Calculated properties

With DFT (PBE), we obtain for monoclinic Li4H3O3Br in P21/m an average distance d_avg from Br to the 7 nearest atoms of 2.674 angstrom. Calculations on the Vac_Ta[0] defect in trigonal VNbTaN3 in P3m1 (24-atom host supercell) with DFT (PBE) yield a mean outward NN displacement Δr around the defect of 0.072 angstrom and a largest displacement of a host atom of 0.114 angstrom. With DFT (PBE), we obtain for the (010) facet of orthorhombic SnPb2Se2Te in Imm2 (6.2 Å thin film) (remark: doubtful: it includes the strain energy of another functional's geometry) a surface energy σ of 0.09 J m⁻². With r²SCAN+D3(BJ), we obtain for monoclinic ZrTi2Se4Te2 in C2/m a V/N of 25.0 A^3/atom. Calculations on the (001) facet of tetragonal Hf5CN4 in I4/m (4.6 Å thin film) with DFT (PBE) yield a calculated electronic band gap of 0.00 eV. Calculations on the (110) facet of beta-Lu2Si2O7 (5.3 Å thin film) with HSE06@PBE yield an electron affinity of 2.45 eV. Calculations on the (001) facet of tetragonal γ-AlLiO2 (11.0 Å thin film) with revTPSS (remark: doubtful: it includes the strain energy of another functional's geometry) yield a surface energy σ of 1.67 J m⁻². With r²SCAN+D3(BJ), we obtain for a sheet of HgPSe3 in C2/c (1 layer) an enthalpy of formation of -0.12 eV atom⁻¹. With r2SCAN meta-GGA, we obtain for tetragonal ordered InSb0.5As0.5 in P-4m2 (remark: doubtful: it includes the strain energy of another functional's geometry) an alloy formation enthalpy from the F-43m parent compounds InAs and InSb of 24.61 meV/atom. Calculations on the (11-20) facet of hexagonal CrN in P-6m2 (5.3 Å thin film) with PET-OMat-S (machine-learned potential) yield a surface energy σ of 2.46 J m⁻². With SevenNet-l3i5+D3(BJ) (machine-learned potential), we obtain for YTaCl8 in P2 a V/N of 28.2 A^3/atom. With DFT (PBE), we obtain for a free-standing 2D crystal of ordered Hf0.75Zr0.25SeTe an E_vac − EF of 4.79 eV. With DFT-LDA, we obtain for the (11-20) surface of InGaAlSb3 in P3m1 (4.4 Å film) (remark: doubtful: it includes the strain energy of another functional's geometry) a surface energy σ of 0.54 J m⁻². Calculations on the (001) facet of baddeleyite (ZrO2) (8.0 Å thin film) with rigid-ion Morse (force field) yield a surface energy σ of 2.51 J m⁻². In the lab, ZrO2 (monoclinic, P21/c) shows a mean surface energy of 1.9 J/m² (surface enthalpy, derived from calorimetric data). With DFT-LDA, we obtain for cubic PdK2Cl6 in Fm-3m a calculated electronic band gap of 1.00 eV. With HSE06@PBE, we obtain for the (11-20) surface of BaSrPI in R3m (6.9 Å film) a calculated electronic band gap of 1.41 eV.